First-principles data

Q: What does DFT-LDA give for Al3GaSb2As2 [Cmm2]?
A: The theoretical band gap is 0.44 eV.

Task: estimate the HSE06@PBE result for α-Ga₂O₃ [No. 167] (under 1.5 GPa pressure).
Answer: theoretical band gap 4.53 eV
In experiments on Ga2O3 (α, corundum, R-3c) at ambient pressure, the band gap is 5.1 eV.

Q: What does GLLB-SC give for Mg₅ZnS₆ [No. 12] (uniaxially strained by +2% along [100])?
A: The theoretical band gap is 3.32 eV.

Task: estimate the GGA-PBE result for Sn₂Pb₂Se₃Te [No. 47].
Answer: theoretical band gap 0.00 eV

Task: estimate the GGA-PBE result for AlTaO₄ [No. 115].
Answer: theoretical band gap 3.08 eV

Task: estimate the PBE+D3(BJ) result for orthorhombic ZnSiN₂ [No. 33] (uniaxially strained by -1.5% along [010]).
Answer: theoretical band gap 3.78 eV

Q: What does HSE06@PBE give for a nanosheet of AlGa₅Se₆?
A: The theoretical band gap is 2.70 eV.

Task: estimate the HSEsol result for Cd₂Sc₂InGaO₈ [No. 12] (biaxially strained by -3% in the (010) plane).
Answer: theoretical band gap 3.16 eV

Task: estimate the LAK result for CaFeCO₂ [No. 123].
Answer: theoretical band gap 0.00 eV

Q: What does GW (G₀W₀@PBE) give for ordered In₀.₅Al₀.₅Sb [No. 156] (biaxially strained by +1% in the (0001) plane)?
A: The theoretical band gap is 0.88 eV.

Q: What does HSE06@PBE give for MgZnO2 [C2]?
A: The theoretical band gap is 3.69 eV.
In the lab, Mg0.5Zn0.5O (alloy) shows a band gap of 4.5 eV (film, metastable solid solution).

Q: What does GGA-PBEsol give for CsAgO [No. 139] (under 4 GPa pressure)?
A: The theoretical band gap is 1.24 eV.

Task: estimate the HSE06@PBE result for ordered In₀.₅Ga₀.₅S [No. 140] (initial symmetry I4/mcm).
Answer: theoretical band gap 0.46 eV

Q: What does DFT-LDA give for TaNbO₅ [No. 8]?
A: The theoretical band gap is 2.53 eV.

Task: estimate the RPBE result for V₆FeAu [No. 200] (+2.4% shear, axes [110] and [001]).
Answer: theoretical band gap 0.00 eV

Q: What does GW (G₀W₀@LDA) give for Sc₂GaN₃ [No. 164] (constrained to the Sc₂InN₃ lattice)?
A: The theoretical band gap is 1.96 eV.